Computed values

When W growth on W(110) by thermal ALD, half-cycle A: W(CH₃)₆, half-cycle B: CH₃CH₂OH (doses: 10 Pa for 2 s then 100 Pa for 10 s, with 5 s purges) is calculated with a mean-field microkinetic model on RPBE//rev-vdW-DF2 (worse than guessing on published processes) (remark: this model missed its lab check; the model has no sink for the precursor's carbon, so any that stays limits growth; saturation is unsure, as dense layers rebuild the surface; no growth of W, with solid WC favoured; that may be false, as this functional puts deposition too far uphill), the net W growth per cycle (100 °C) is 0.00 atoms/nm², the net W growth per cycle (200 °C) is 0.00 atoms/nm², the net W growth per cycle (300 °C) is 0.00 atoms/nm² and the net W growth per cycle (400 °C) is 0.00 atoms/nm².